Simulation summary

| crystal | system | theory | remark | result |
|---|---|---|---|---|
| benzaldehyde adsorbed on bare Ru(0001) | coverage 0.99 per nm², intact | r²SCAN+rVV10 | this method missed its lab check | adsorption energy (negative if bound) -3.84 eV |
| SiMe3(NHSiMe3) adsorbed on hydroxylated monoclinic HfO2(-111), with 2.3 terminal OH and 2.3 bridging OH per nm² | coverage 0.76 per nm², intact | HSE06-D3//r²SCAN+rVV10 | not checked against measurements | adsorption energy (negative if bound) -1.49 eV |
| MoO2F2 adsorbate on Mo(110) | - | rev-vdW-DF2 | this method missed its lab check | adsorption energy (negative if bound) -4.05 eV; formation energy (against Mo(s), HF(g), H2O(g) and H2(g)) -4.48 eV |
| Ti(C5Me5)(OMe)3 adsorbed on bare C54-TiSi2(001) | coverage 0.64 per nm², intact | rev-vdW-DF2 | not checked against measurements; partly dissociated, with a bond stretched by over 18%; the thin slab distorts; the surface is metastable, as it has a lower form | adsorption energy (negative if bound) -3.16 eV |
| thiophene adsorbed on Si(100)-(2×1), with one Cl on each dimer atom | coverage 0.85 per nm², intact | r²SCAN+rVV10 | not checked against measurements | adsorption energy (negative if bound) -0.28 eV |
| O2 adsorbate on the clean (110) face of rutile-structured TiO2 | non-dissociative adsorption, θ = 0.87 nm⁻² | rev-vdW-DF2//r²SCAN+rVV10 | not checked against measurements; depends on the slab's thickness | adsorption energy (negative if bound) -0.20 eV |
| PhSH adsorbed on amorphous SiO2 with 4.1 Si-CH3 per nm² | non-dissociative adsorption, θ = 0.69 nm⁻² | HSE06-D3//r²SCAN+rVV10 | not checked against measurements; one small patch, and a learned potential made the glass | adsorption energy (negative if bound) -0.92 eV |
| acetone adsorbed on fluorinated α-Al2O3(0001), with 15.3 bridging F per nm² | non-dissociative adsorption, θ = 0.73 nm⁻² | rev-vdW-DF2//r²SCAN+rVV10 | not checked against measurements | adsorption energy (negative if bound) -0.28 eV |
| SiH2(NEt2)2 adsorbed on fluorinated wurtzite ZnO(10-10), with 11.9 F per nm² | non-dissociative adsorption, θ = 0.50 nm⁻² | HSE06-D3//r²SCAN+rVV10 | not checked against measurements; the surface is metastable, as it has a lower form; a bond of the surface opens | adsorption energy (negative if bound) -1.56 eV |
| MoOCl3 on tetragonal MoSi2(112) with Si termination | - | RPBE//rev-vdW-DF2 | the same calculation in rev-vdW-DF2 missed its lab check; some starts fell apart, so it may be short-lived | adsorption energy (negative if bound) -1.42 eV; formation energy (against Mo(s), HCl(g), H2O(g) and H2(g)) -2.07 eV |
| benzene adsorbed on amorphous Si3N4 with 4.3 NH2 and 4.3 NH per nm² | non-dissociative adsorption, θ = 0.86 nm⁻² | HSE06-D3//r²SCAN+rVV10 | not checked against measurements; one small patch, and a learned potential made the glass; the surface is metastable, as it has a lower form | adsorption energy (negative if bound) -0.63 eV |
| Pt(MeCp)Me3 adsorbed on bare TiN(111), ending in Ti | non-dissociative adsorption, θ = 1.08 nm⁻² | r²SCAN+rVV10 | this method missed its lab check; partly dissociated, with a bond stretched by over 18%; the slab's magnetism is unchecked; the slab's magnetism is probably much exaggerated; at best metastable, as a reacted form is lower in r2SCAN+rVV10 | adsorption energy (negative if bound) -2.78 eV |
| Pt(MeCp)Me3 adsorbed on hydroxylated bixbyite Y2O3(111), with 3.1 bridging OH per nm² | non-dissociative adsorption, θ = 0.52 nm⁻² | ωB97M-V//r²SCAN+rVV10 | not checked against measurements | adsorption energy (negative if bound) -1.01 eV |
| Co(acac)2 adsorbed on Co/Si-terminated CoSi(100) | acac: acetylacetonate | RPBE//rev-vdW-DF2 | the same calculation in rev-vdW-DF2 missed its lab check | adsorption energy (negative if bound) -0.23 eV; formation energy (against Co(s), CH4(g), H2O(g) and H2(g)) 12.83 eV |